Computed values

| Crystal | Symmetry | Case | Method | Remark | Specific surface energy [J m-2] |
|---|---|---|---|---|---|
| (111)-oriented Ti5SbTe2 surface | I4/mcm, no. 140 | - | r2SCAN | - | 0.85 |
| LiPdZn | Cmmm | (010) surface | r2SCAN | - | 0.87 |
| (101)-oriented Zn2SnS4 surface | I-42m, no. 121 | - | r²SCAN+rVV10 | - | 0.51 |
| (111)-oriented ThGe2 surface | Cmcm, no. 63 | - | r2SCAN | - | 0.94 |
| (213)-oriented Pt2Si surface | I4/mmm, no. 139 | - | r2SCAN | - | 1.52 |
| BiRhTe | P21/c | (001) surface | r²SCAN+rVV10 | - | 0.81 |
| (01-15)-oriented LiMoN2 surface | R3m, no. 160 | - | r²SCAN+rVV10 | - | 1.37 |
| (001)-oriented CsPaO3 surface | C2/m, no. 12 | another cut | r²SCAN+rVV10 | may be polar | 0.84 |
| (001)-oriented LaLu7Ir8 surface | P4/mmm, no. 123 | another cut | r2SCAN | - | 2.18 |
| (111)-oriented BaSrPdHg surface | F-43m, no. 216 | - | r²SCAN+rVV10 | - | 0.66 |
| (001)-oriented Y2Ni6In surface | I4_1/amd, no. 141 | another cut, no spin | r2SCAN | - | 1.67 |
| (201)-oriented LiAsF6 surface | P4_2/m, no. 84 | - | r²SCAN+rVV10 | - | 0.31 |
| (001)-oriented CaOsIrSi2 surface | I-4m2, no. 119 | - | r2SCAN | - | 1.20 |
| (001)-oriented BaNH surface | Pnma, no. 62 | - | r²SCAN+rVV10 | - | 0.54 |
| (010)-oriented CaThGe3 surface | Cmcm, no. 63 | - | r2SCAN | - | 0.50 |
| LaNi4Al | Cmmm | (110) surface, no spin | r2SCAN | - | 1.65 |
| (0001)-oriented 1T-HfS2 surface | - | - | r²SCAN+rVV10 | - | 0.15 |
| AcPdP | P63/mmc | (10-12) surface | r2SCAN | - | 0.96 |
| (10-11)-oriented Ba2CuO2Br surface | R-3m, no. 166 | - | r²SCAN+rVV10 | - | 0.66 |
| Mg2Pt | I4/mmm | (105) surface | r2SCAN | - | 0.94 |
| (100)-oriented KBePS4 surface | I-4, no. 82 | - | r²SCAN+rVV10 | - | 0.20 |
| (101)-oriented Cs5Ca2Sn2Cl13 surface | I4mm, no. 107 | - | r²SCAN+rVV10 | - | 0.23 |
| (0001)-oriented Ge9As surface | R3m, no. 160 | - | r²SCAN+rVV10 | - | 0.54 |
| (211)-oriented cubic antiperovskite Ca3AuN surface | - | - | r²SCAN+rVV10 | - | 0.97 |
| (100)-oriented NbRh surface | P4/mmm, no. 123 | - | r²SCAN+rVV10 | - | 2.95 |
| (111)-oriented W2O3Se5 surface | Cc, no. 9 | - | r²SCAN+rVV10 | perhaps lowered by a distortion | 0.32 |
| (100)-oriented Cs3Cu8Se6 surface | C2/m, no. 12 | - | PBE | - | 0.13 |
| (110)-oriented LiPtInSn surface | F-43m, no. 216 | - | r²SCAN+rVV10 | - | 0.55 |
| ScZr2W6 | P-3m1 | (0001) surface, another cut | PBE | - | 2.51 |
| (10-10)-oriented WC-type RuB surface | - | - | r2SCAN | - | 2.88 |
| (0001)-oriented YZr2W3Re3 surface | P-3m1, no. 164 | another cut | r2SCAN | - | 2.41 |
| (211)-oriented LaIn3 surface | Pm-3m, no. 221 | - | r²SCAN+rVV10 | - | 0.85 |